First-principles data

| formula | space group | system | method | remark | result |
|---|---|---|---|---|---|
| Al₂VO₅ (aluminum vanadium oxide) | Cmcm | - | DFT (r2SCAN) | - | largest atomic moment 0.75 μB; magnetisation 0.00 T; lead of parallel spins over the best other order -10 meV per magnetic atom |
| intermetallic VMo | Pm3̄m | - | DFT (PBEsol) | - | density 8.71 g/cm³; energy above competing phases -1 meV/atom; states at Fermi level 0.61 per eV per atom |
| ordered Ta₀.₅Nb₀.₅ | P4/nmm | (103) surface plane | DFT (r2SCAN) | - | surface energy 2.46 J/m² |
| LaRbSe₄TlY | P2/m | - | r2SCAN+rVV10 | - | binding energy of a hydrogen-like acceptor 32.8 meV; orbital radius of a hydrogen-like acceptor 13.5 Å; static permittivity that screens a point charge 16.6 |
| BiC₆Hf₈HgZn₂ | P2₁/m | - | DFT (r2SCAN) | - | shear modulus 93 GPa; Young's modulus 230 GPa |
| ReB₄ (rhenium boride) | P6₃/mmc | - | DFT (r2SCAN) | - | theoretical band gap 0.00 eV |
| GeIn₄SeTe₃ | Pa3̄ | - | r2SCAN+rVV10 | - | volume 30.4 Å³ per atom |
| CuO₅Si₂ | P2/m | - | r2SCAN+U+rVV10 | the magnetic order is undecided | magnetic moment 0.12 μB per atom |
| Rb₂Cr₂O₇ (rubidium chromium oxide) | C2/c | - | DFT (r2SCAN) | - | theoretical least direct gap 3.10 eV |
| YbCl2 | P42/mnm | - | hybrid DFT (HSE06) | - | magnetic moment 0.00 μB per atom |
| intermetallic ThBi | P4/nmm | (110) surface plane | optB86b-vdW | - | work function 3.72 eV |
| Pt₃GaGe₅ (platinum gallium germanide) | P3m1 | - | DFT (r2SCAN) | - | density 10.48 g/cm³; energy above competing phases 33 meV/atom; cohesive energy 4.72 eV/atom; states at Fermi level 0.28 per eV per atom |
| ordered Mg₀.₂₅Zn₀.₇₅O | I4̄2m | - | r2SCAN+rVV10 | - | volume 11.7 Å³ per atom |
| Ag₄Cu₄Ga₄GdIn₃Se₁₆ | P4̄ | - | HSEsol | - | theoretical band gap 1.21 eV |
| Hf₃PbB₄ (hafnium lead boride) | P6̄m2 | - | RPA on RPBE's orbitals, for r2SCAN's lowest face | - | surface energy by the RPA 1.66 J/m² |
| Mg₂TaN₃ (magnesium tantalum nitride) | P2₁/c | - | DFT (r2SCAN) | - | formation energy -1.32 eV per atom |
| ScMnP (scandium manganese phosphide) | Pnma | double counting: fixed, kelvin: 600 | r2SCAN+DMFT at 600 K with a fixed double counting | - | magnetic ions' share of the states at the poorer edge of the gap by DMFT, taken as 0 if there is no gap or a wide band sets it 0.00 % |
| SrCa2SnTe4 | P4/mmm | - | r2SCAN+rVV10 | - | volume 33.4 Å³ per atom |
| Hf₂Sb (hafnium antimonide) | I4/mmm | - | DFT (r2SCAN) | - | shear modulus 32 GPa; Young's modulus 88 GPa |
| ZrOsP (zirconium osmium phosphide) | P6̄2m | (202̄1) surface plane | DFT (r2SCAN) | - | surface energy 1.89 J/m² |
| InCrNbO₇ (indium chromium niobium oxide) | R3̄ | - | r2SCAN+rVV10 | - | shear modulus 31 GPa; Young's modulus 77 GPa |
| Ru2Be | P-3m1 | - | DFT (r2SCAN) | - | shear modulus 85.5 GPa; Young's modulus 229 GPa |
| Sr6Hf4Ti5O24 | Cm | - | DFT (r2SCAN) | - | volume 12.7 Å³ per atom |
| ordered Sc₂Te₂.₅Se₀.₅ | C2/m | - | r2SCAN+rVV10 | - | volume 28.5 Å³ per atom |
| Ag3F4 | R-3m | - | r2SCAN+rVV10 | - | density 7.02 g/cm³; energy above competing phases 44 meV/atom; cohesive energy 3.08 eV/atom; states at Fermi level 0.67 per eV per atom |
| Al₅LiN₄O₂ | P2/m | - | hybrid DFT (HSE06) | - | theoretical least direct gap 5.33 eV |
| RbZr₈Cl₈ (rubidium zirconium chloride) | R3̄m | - | r2SCAN+rVV10 | - | formation energy -1.53 eV per atom |
| Cl₄ReSeTe | I4̄ | - | HSE06+D3 | - | volume 26.6 Å³ per atom |
| Ca₂O₁₀PbSi₂Ti | P1̄ | - | hybrid DFT (HSE06) | - | theoretical least direct gap 4.04 eV |
| Ca₂N₃P | Cmc2₁ | - | DFT (r2SCAN) | - | formation energy -1.23 eV per atom |
| MgNb₂O₁₂Ta₂Zn | Cm | - | hybrid DFT (HSE06) | - | theoretical band gap 4.08 eV |
| CaHgSe₂ (calcium mercury selenide) | Pnnm | - | the study of doping limits (r2SCAN, against HSE06's band edges) | - | p-type doping limit above the valence-band top 0.13 eV; n-type doping limit below the conduction-band bottom 0.62 eV; lower doping limit 0.13 eV |